Computed values

formula  symmetry  theory  volume [Å³ per atom]
SnAuCu6  P-6m2  GGA-PBEsol  13.3